Within r²SCAN, the (102) surface plane of YCoC (P4₂/mmc) is found to have a vacuum work function of 3.69 eV.
Cu₂CdSiTeSe₃ (Cm) was studied in r²SCAN, where its mass per unit volume equals 5.53 g/cm³, its E_hull (compound itself excluded from the hull) equals 21 meV per atom and its cohesive energy equals 3.32 eV atom⁻¹.
CsKAg4Te2Se (C2/m) was studied in HSE06, where its calculated minimum direct band gap equals 0.78 eV and its calculated band gap in the presence of spin-orbit coupling equals 0.71 eV.
Within r²SCAN, KNa₂NiO₂ (I4/mmm) is found to have a spin polarisation of the current along its most favourable direction of 0.00 %, a largest altermagnetic band splitting of 0.00 eV and a mean altermagnetic band splitting of 0.000 eV.
NbMn₄P₅ (P-6m2) was studied in r²SCAN, where its site magnetic moment (max.) equals 3.19 μ_B, its μ_0M_s equals 0.00 T, its magnitude of the spin polarisation P at the Fermi energy equals 0.00 % and its lowest energy among non-FM spin configurations, referenced to FM equals -23 meV per magnetic atom.
thiospinel CuTi₂S₄ (Fd-3m) (double counting: fixed, kelvin: 600) was studied in PBEsol+DMFT at 600 K with a fixed double counting, where its spectral weight on magnetic ions normalised to the total at the poorer edge of the DMFT energy gap, assigned 0 if there is no gap or a broad band sets it equals 0.00 %.
The (02-21) surface plane of InSn₂Sb (R3m) was studied in r2SCAN+rVV10, where its surface energy per unit area equals 0.72 J m-2.
Within r²SCAN, Sr2Fe2Rh3B4 (Fmmm) is found to have a calculated E_gap of 0.00 eV.
Within r2SCAN+rVV10, Zr₂SnO₅ (P-1) is found to have a mass per unit volume of 5.87 g/cm³, an E_hull (compound itself excluded from the hull) of 59 meV per atom and a cohesive energy of 6.87 eV atom⁻¹.
Within r2SCAN+rVV10, ScMnAl (P4/nmm) is found to have a V/N of 18.6 A^3/atom.
Within r²SCAN, ordered MgSiAs₁.₅P₀.₅ (C2) is found to have a modulus of elasticity in shear of 34 GPa and a Young's modulus (Y) of 87 GPa.
Within r²SCAN, Ti₃TaFe₂Ru₆Ge₄ (R-3m) is found to have a net magnetic moment μ of 0.00 μB per atom.
MgAl₂O₄ (Cmcm) was studied in the RPA on two polymorphs, where its change in the energy above the starting phase on going from DFT to RPA equals 0.0 meV per atom and its RPA energy relative to the starting structure equals 0.0 meV per atom.
MgMo₂Se₇ (P2₁) was studied in r2SCAN+rVV10, where its V/N equals 23.4 A^3/atom.
Within r2SCAN+rVV10, CaSn(CO₃)₂ (P-1) is found to have a ΔH_f of -1.94 eV atom⁻¹.
LaAl₂ (I4₁/amd) was studied in r²SCAN, where its ΔH_f equals -0.50 eV atom⁻¹. Experiment gives LaAl2 (cubic, Fd-3m) a formation enthalpy of -151 kJ/mol (298 K).
Within r2SCAN+U, Y₂Cu₂O₅ (Pmmn) is found to have a bulk modulus B of 119 GPa.
Within r²SCAN, LiZr₂PS₂ (P6₃/mmc) is found to have a mass per unit volume of 4.27 g/cm³, an E_hull (compound itself excluded from the hull) of 41 meV per atom, a cohesive energy of 5.36 eV atom⁻¹ and a density of states at the Fermi level of 0.32 per eV per atom.
Within PBEsol+DMFT at 600 K with a fixed double counting, L21 Fe₂TiGa (double counting: fixed, kelvin: 600) is found to have a spectral weight on magnetic ions normalised to the total at the poorer edge of the DMFT energy gap, assigned 0 if there is no gap or a broad band sets it of 0.00 %.
ScAg₂Sn (Pnma) was studied in r²SCAN, where its ΔH_f equals -0.17 eV atom⁻¹.
Within r2SCAN+U+rVV10, Rb7Mn2I11 (C2) is found to have a mass per unit volume of 3.75 g/cm³ and an E_hull (compound itself excluded from the hull) of 39 meV per atom.
The (2-1-13) surface plane of Na₇TaO₆ (R3) was studied in r²SCAN, where its surface energy per unit area equals 0.62 J m-2.
Ba₂SmMgN₃ (C2/m) was studied in PET-OMat, harmonic, on a structure that the potential relaxed and DFT didn't, where its wavenumber of the lowest-lying q = 0 optical phonon computed with an ML potential (negative for an unstable mode) equals 23 1/cm, its ML-potential frequency of the top Gamma-point phonon excluding the LO shift equals 526 1/cm, its lowest cell-doubling zone-boundary phonon frequency (MLIP, imaginary modes shown as negative) equals 11 1/cm, its most negative phonon frequency (MLIP, 0 if no imaginary modes) equals 0 1/cm, its highest phonon wavenumber calculated with a machine-learning force field equals 543 1/cm and its mean phonon frequency ⟨ω⟩ (MLIP) equals 237 1/cm.
Sr₃BiMnFeTa₂O₁₂ (Cc) was studied in r²SCAN, where its V/N equals 13.0 A^3/atom.